Calculated properties

clean (110) facet of Mo, reaction PhCOOH → C7H5O2* + H* (by O-H scission; PhCOOH = benzoic acid), surface cell area 1.12 nm²; r²SCAN+rVV10; Bader atomic charge of the Mo atom taking part in the reaction, at the transition state 0.22 e; Bader atomic charge of the O atom taking part in the reaction, at the transition state -1.11 e; Bader atomic charge of the H atom taking part in the reaction, at the transition state 0.16 e